Crystal & Space group & System & Method & Remark & Result \\
\hline
In5As3Sb2 & No. 12 & neutral As_In (site 1 of 3), 30-atom cell, from the pure elements & DFT-PBEsol & - & ΔEf 0.34 eV \\
Ga5AlAs2Sb4 & No. 25 & Bi_Sb (site 4 of 4), 1 in 8 & DFT-HSE06 & doubtful: it includes the strain energy of another functional's geometry & substitutional energy 0.55 eV \\
FePdNi6 & P-6m2 & neutral Ni vacancy (site 1 of 2), 24-atom cell & DFT-r2SCAN & - & DOS near EF (about ±0.4 eV) 0.999 states/eV per atom; degree of spin polarisation around EF -68.89 %; highest spin moment of any atom 3.194 μ_B \\
Pt2S2SeTe & P2/m & - & r2SCAN+rVV10 & - & length of lattice vector a 6.388 Å; lattice constant b 3.694 Å; lattice parameter c 10.89 Å \\
V2CoNi3 & C2 & - & MACE-MPA-0 (machine-learned potential) & - & ΔHf -0.17 eV/atom \\
KSrBr3 & No. 148 & Se_Br, 4.17% Se & r2SCANh & - & computed largest energy gap near the Fermi level 3.104 eV; computed occupied-unoccupied gap 1.859 eV; total spin magnetic moment of the cell 1 μ_B; highest spin moment of any atom 0.521 μ_B \\
Ga2AlBAs4 & No. 160 & - & DFT-PBEsol & - & c44 42.04 GPa; Poisson's ratio (Voigt–Reuss–Hill average) 0.254; HV (empirical estimate) 7.028 GPa; longitudinal sound velocity vl (polycrystalline) 5.390 km/s; polycrystalline shear wave velocity 3.096 km/s; θD^el 374.8 K \\
CoPt2Ni & No. 166 & - & r2SCAN+rVV10 & doubtful: it includes the strain energy of another functional's geometry & ΔHf -0.08 eV/atom \\
BaNiO2 & No. 152 & - & DFT-PBEsol & - & ΔHf -1.67 eV/atom \\
Hf2CoNi3Si4 & P-4m2 & neutral Ni-on-Hf antisite, 40-atom cell & DFT-r2SCAN & - & DOS near EF (about ±0.4 eV) 0.501 states/eV per atom; degree of spin polarisation around EF 3.41 %; total spin magnetic moment of the cell 4.087 μ_B; highest spin moment of any atom 0.876 μ_B \\
TaMn2Si & No. 225 & Ge_Si, 1 in 8 & DFT-HSE06 & - & degree of spin polarisation around EF -99.91 %; total spin magnetic moment of the cell 8 μ_B \\
SrPtAl6 & No. 123 & - & DFT-PBEsol & - & DOS near EF (about ±0.4 eV) 0.298 states/eV per atom \\
digallium pentatelluride & No. 87 & vanadium-for-Ga substitution, 1 in 8 & DFT-HSE06 & - & substitutional energy -0.08 eV \\
CrFe3Ir4(100) slab & No. 139 & 3.7 Å film & r2SCAN+SOC & doubtful & DOS near EF (about ±0.2 eV) 1.089 states/eV per atom; highest spin moment of any atom 3.188 μ_B; maximum magnitude of the site-projected orbital moment 0.092 μ_B \\
BaAu(100) slab & No. 62 & 4.1 Å film & rMS-RPBEl & - & workfunction 1.73 eV \\
NbPt12Zn3 & No. 123 & Ag_Pt (site 1 of 5), 1 in 24 & PET-MAD-S 1.6 (machine-learned potential) & - & substitutional energy 1.60 eV \\
Sc3NiZn2 & P4/mmm & (110) surface, 9.1 Å film & HISS & - & DOS near EF (about ±0.2 eV) 0.589 states/eV per atom \\
Ta2Nb3Ru & No. 65 & - & SevenNet-0 (machine-learned potential) & - & polycrystalline shear modulus in the Voigt-Reuss-Hill approximation 15.18 GPa; Hill-averaged Young's modulus 44.40 GPa; Poisson's ratio (Voigt–Reuss–Hill average) 0.463; longitudinal sound velocity vl (polycrystalline) 4.336 km/s; polycrystalline shear wave velocity 1.141 km/s; θD^el 149.0 K \\
TiNi3Al4(100) slab & No. 139 & 3.9 Å film & DFT-r2SCAN & - & net spin moment 0.23 Bohr magnetons per atom \\
MgAl2Se3S & Cm & - & DFT-PBEsol & - & V/N 23.9 Å³ per atom \\
SrPt4P6 & No. 15 & La_Sr, 1 in 4 & optPBE-vdW & - & substitutional energy -0.34 eV \\
BaSrZrMnO6 & No. 216 & - & LDA+U & not the ground state & highest spin moment of any atom 2.896 μ_B; mixing enthalpy with respect to Fm-3m Sr2ZrMnO6 and Fm-3m Ba2ZrMnO6 5.139 meV atom⁻¹ \\
SrCa5S6(010) slab & No. 12 & 12.1 Å film & HISS & - & computed energy band gap 3.54 eV \\
La6RhCo2 & No. 162 & - & DFT-r2SCAN & - & ΔHf -0.17 eV/atom \\
ZrTiSe2Te2 & P2/m & sheet, 3 layers & DFT (LDA) & - & cleavage energy Ecl 0.27 J/m^2 \\
Mg2Pd8Zn & No. 65 & Li_Mg, 1 in 6 & PBEsol+DMFT & - & largest local d moment surviving at long times in the paramagnet 0.070 μ_B; maximum instantaneous local moment of a d shell 0.558 μ_B \\
Sc5Al3N8 & No. 99 & neutral V_Sc (site 3 of 4), 32-atom cell & DFT-HSE06 & doubtful & total spin magnetic moment of the cell 0.500 μ_B; highest spin moment of any atom 0.633 μ_B \\
La2Cl5At & No. 6 & neutral V_At, 32-atom cell & DD-r2SCANH & - & computed largest energy gap near the Fermi level 3.037 eV; computed occupied-unoccupied gap 1.999 eV; total spin magnetic moment of the cell 1 μ_B; highest spin moment of any atom 0.163 μ_B \\
In2CrMnO6 & No. 1 & S_O (site 4 of 6), 1 in 18 & DFT (LDA) & - & computed occupied-unoccupied gap 0.000 eV \\
Pt6Cu5Al & No. 12 & Zn_Cu (site 3 of 3), 1 in 15 & DFT-PBEsol & - & DOS near EF (about ±0.4 eV) 0.579 states/eV per atom \\
ScInS2 & P63/mmc & - & DFT-PBEsol & doubtful: the gap is so narrow that the bands may be inverted & me* 0.38 m_e \\
Y2PTe(11-20) slab & No. 166 & 4.1 Å film & DFT-PBEsol & - & E_surf 1.08 J/m^2 \\